Li3LaTi2Ta2O12 in Pn-3 by HSE06, of the electrons alone, at long wavelengths -> Δn 0.000, refraction index 2.228
Ba6Hf5TiO18 in C2/m by r²SCAN, of the electrons alone, at long wavelengths -> Δn 0.002, refraction index 2.135
Te2SO7 in Pmn21 by r²SCAN, of the electrons alone, at long wavelengths -> Δn 0.027, refraction index 1.950
tetragonal Ga5H4LiP8Zn2 in I-4m2 by r²SCANh, of the electrons alone, at long wavelengths -> Δn 0.027, refraction index 2.793
rhombohedral B2GaLuO6 in R-3 by r²SCANh, of the electrons alone, at long wavelengths -> Δn 0.078, refraction index 1.805
orthorhombic O2Sr in Immm by r²SCAN, of the electrons alone, at long wavelengths -> Δn 0.132, refraction index 1.724
triclinic F6SnTi in P1 by r²SCAN, of the electrons alone, at long wavelengths -> Δn 0.100, refraction index 1.701
TiO2-II in Pbcn by HSE06, of the electrons alone, at long wavelengths -> Δn 0.201, refraction index 2.431 [expt.: TiO2 (phase not stated): refractive index = 2.71 (polymorph); TiO2 (rutile, P42/mnm): size of the birefringence = 0.287 (visible)]